Simulation summary

With HSE12, we obtain for Fe3Cu4 intermetallic [R3] (remark: doubtful: the cells may be in different spin or electronic states, so their differences needn't come from the stated change) a magnetic moment of 1.35 Bohr magnetons per atom.

With PBEsol+U, we obtain for CsFeI2Br [C2/m] (magnetic ordering: 120° spiral) (remark: doubtful: the run may have ended in a false, metastable or unconverged electronic or spin state) a largest atomic spin magnetic moment of 3.651 Bohr magnetons and a total energy with respect to the ferromagnetically initialised state of -0.749 meV per Fe atom.

With r2SCAN+D3(BJ), we obtain for AsFCl2 [Cm] (at p = 2 GPa) (remark: doubtful: it relaxed to a cell whose proportions differ from the given one's by over 8%) an average volume per atom of 22.2 A^3/atom.

With PET-OMat-S (machine-learned potential), we obtain for TiTcNiAl intermetallic [F-43m] a min. optical phonon freq. at Γ (imag. as negative) of 215.6 cm⁻¹.